An O atom (neighbours Ga at 1.85 Å (which has 4 O), Ga at 1.85 Å (4 O), In at 2.13 Å (4 O); 2.86 Å from the defect) at an O vacancy (charge +1; the missing O was bonded to 1 In and 2 Ga; nearest metals Ga at 1.8 Å, In at 2.0 Å, Ga at 2.5 Å, Ga at 3.4 Å and Ga at 3.5 Å) in amorphous In-Ga oxide (In:Ga = 1:5) was studied in r2SCAN (remark: a learned potential made the glass), where its s-orbital spin population in the atom's PAW sphere equals 0.009 electrons and its on-site p spin magnetisation within the PAW radius equals 0.055 electrons.
Within rev-vdW-DF2, CH3CCH adsorbed at the (011) face of PtSi with Si termination (axis convention b < a < c) (remark: this method missed its lab check) is found to have a surface binding energy of the adsorbate, Eb (negative if bound) of -2.24 eV and a formation energy ΔEf with respect to gaseous CH4 and H2 of 2.60 eV.
Within HISS, interstitial F in amorphous In-Ga-Zn oxide (In:Ga:Zn = 5:1:3) (at a site where it rests at charge -1 as a fluoride ion, with F bonded to In at 2.23 Å, In at 2.23 Å, Zn at 2.38 Å, Fermi level at the conduction band minimum, against ½F2) (remark: a learned potential made the glass; not checked against measurements; one site in one model) is found to have a charged-state formation energy (q = -1) of -3.34 eV.
[Mo(OH)5(H2O)]⁻(aq) (distorted octahedral, triplet) was studied in ωB97M-V/SMD//B3LYP-D4 with no outer waters, where its IAO charge on Mo equals 1.68 e, its average net charge per OH⁻ ligand from IAO population analysis equals -0.56 e, its sum of IAO atomic charges over the coordinated water molecule equals 0.12 e, its highest IAO charge on any H atom equals 0.427 e and its atomic spin population of molybdenum equals 1.85.
Within DD-RSH-CAM, molybdenum at an interstitial site (Mo_i) in HfO2 (space group #29) (remark: a lower state may be missing; less sure for a partly filled d or f shell; an unsure finite-size correction; this method missed its lab check) is found to have a (+6/+5) level relative to the valence band maximum of 1.41 eV and a (+6/+5) level's depth below the conduction band minimum of 5.69 eV.
atomic O adsorbed on Ir(111), with a quarter layer of O in fcc hollows (2×2) (coverage of 0.98 × 10¹⁴ cm⁻²) was studied in RPBE, where its length of the shortest adsorbate-to-surface O-Ir bond equals 2.04 angstrom.
Within a collision-limit estimate on ωB97M-V//PBE0-D3(BJ), the gas-phase reaction Ru(tfac)3 → Ru(tfac)2 + tfac (tfac: trifluoroacetylacetonato) (remark: not checked against measurements) is found to have a maximum possible log10 k∞ at 200 °C, k∞ in s⁻¹ of -14.1, a maximum possible log10 k∞ at 300 °C, k∞ in s⁻¹ of -7.8 and a maximum possible log10 k∞ at 400 °C, k∞ in s⁻¹ of -3.4.
Ga8Ag3Y3 (space group #71) (crystal structure from r²SCAN, cell edges a, b, c in order of increasing length) was studied in r2SCAN, where its G/A (ballistic) across (111) equals 0.242 ×10¹⁵ S/m².
Interstitial H in BN (space group F-43m) (charge +1, no free-carrier scattering, 1e20 defects/cm³) was studied in HSE06 (partly with r2SCAN force constants) + T-matrix and Boltzmann transport (remark: the same calculation in r2SCAN missed its lab check on dopants that give free carriers; the defect's scattering is probably a little low; from a small supercell, whose images affect the defect strongly; rough, as an atom is too loosely held to be harmonic), where its relative lowering of the 300 K lattice thermal conductivity equals 47 % and its increase in thermal resistivity at room temperature equals 0.96 m K/kW.
Within r2SCAN + one-dimensional multiphonon theory with HSE06 coupling, cadmium on the silicon site (Cd_Si) in zincblende SiGe (ordered alloy, total magnetic moment 1 μB for q = -1 and 0 μB for q = -2) (remark: less sure for a partly filled level; the carrier changes its orbital on the way; from an extrapolated curve; other routes probably dominate; such values missed their lab check badly, and real capture can be far faster) is found to have a σp(T = 300 K) for direct multiphonon capture of a hole at a defect of charge -2 of 3.2e-21 cm².
Within scalar-relativistic r2SCAN, a two-atom system of uncharged Al and Ga in free space (lowest state found, referenced to the free atoms) (remark: not checked against measurements) is found to have an interatomic potential at 0.2 Å of 7703.2 eV, an interatomic potential at 0.25 Å of 4854.0 eV, an interatomic potential at 0.3 Å of 3174.1 eV, an interatomic potential at 0.35 Å of 2148.6 eV, an interatomic potential at 0.4 Å of 1496.2 eV and an interatomic potential at 0.45 Å of 1074.0 eV.
[Au(H2O)2]⁺(aq) + C3H4N2(aq) ⇌ [Au(C3H4N2)(H2O)]⁺(aq) + H2O (ligand, in any protonation state: imidazole) was studied in PBE0-D3(BJ)/SMD//B3LYP-D4 with 12 explicit outer waters (remark: the same calculation in ωB97M-V/SMD missed its lab check; the method's mean absolute error on like measurements is 2.2 log units), where its lg K for complex formation at 25 °C equals 9.3.
Within transition-state theory on rev-vdW-DF2//r2SCAN+rVV10, the reaction Ru(tmm)(CO)3 → Ru(tmm)(CO)2* + CO (Ru(tmm)(CO)3 = tricarbonyl(trimethylenemethane)ruthenium) at a full inhibitor layer of 1,3-dimethylimidazol-2-ylidene (bound by IMe + H* → C5H9N2*; 0.7 per nm²) on methyl-terminated amorphous SiO2 with residual OH (2.8 Si-CH3 and 1.4 OH per nm²), a model of SiOCH (lateral cell area 1.45 nm², under 10 Pa of gas) (remark: not checked against measurements; an unconfirmed saddle; one patch of a glass that a learned potential made; the slab may have a lower form; with estimated vibrations) is found to have an Arrhenius activation energy at 250 °C, relative to the adsorbed state of 1.62 eV, a log10 of the rate constant from the adsorbed state in s⁻¹ at 250 °C of -2.5, a base-10 logarithm of the reverse rate coefficient in s⁻¹ at 250 °C of 9.5 and a log10 of the reaction probability per impingement at T = 250 °C of -16.6.
Within r2SCAN, a Zn atom (bonded to 4 O; 3.60 Å from the defect) (the higher in coupling of 2 such) at an O vacancy (charge +2; the missing O was bonded to 2 In and 1 Zn; nearest metals In at 2.2 Å, In at 2.5 Å, Zn at 2.7 Å, Ga at 3.4 Å and Ga at 3.5 Å) in In-Ga-Zn oxide (amorphous, 1:3:2 metal atomic ratio) (remark: such values missed their lab check; a learned potential made the glass; includes a lasting rearrangement of the glass) is found to have an electric quadrupole interaction constant C_Q(⁶⁷Zn) of 28.2 MHz and a ηQ of 0.84.
Within DD-PBE0 on HSE06 geometries, a complex of iron at an interstitial site and indium on a lattice site (Fe_i–In_Si) in diamond cubic Si (space group #227) (net charge +1, S = 2 spin state, roughly Cs-symmetric) is found to have a net spin magnetization summed over all Fe sites of 2.74 electrons, a net spin magnetization summed over all In sites of 0.09 electrons and a net spin magnetization summed over all Si sites of 1.17 electrons.
gaseous B(SiH3)2 (name: bis(silyl)boron) was studied in ωB97X-D3(BJ), where its center-to-ligand B-Si separation equals 1.965 angstrom and its angle between two B–Si bonds equals 179 degrees.